Within r2SCAN meta-GGA, TbRu3B2 in No. 191 is found to have a formation energy of -0.52 eV per atom.